Calculated properties

crystal & system & method & remark & (+1/-1) charge transition level above the a-InGa$_{3}$Zn$_{2}$O$_{8}$ VBM [eV] \\
\hline
Ga_Hf defect near the interface between amorphous HfO$_{2}$ and the amorphous InGa$_{3}$Zn$_{2}$O$_{8}$ beneath it & a-HfO$_{2}$ side, 5.8 Å from interface 2, site with 7 O nearest neighbors & TASK & one site in one model; the glass itself may hold the carrier; includes a wider rearrangement of the stack; involves a charge at which the stack's own anions bond to each other; the same calculation in HSE06 missed its lab check & 0.01 \\